Calculated properties

Q: What does ωB97X-D3(BJ) give for the transition structure for formation of RuHCl3 and BH2Cl via gas-phase ligand exchange of RuCl4 with BH3 (singlet channel, step 2 out of 2)?
A: The separation of the boron and chlorine atoms between which the reaction forms a bond is 1.77 angstrom and the Mayer bond order of the new B–Cl bond made by the reaction is 1.19.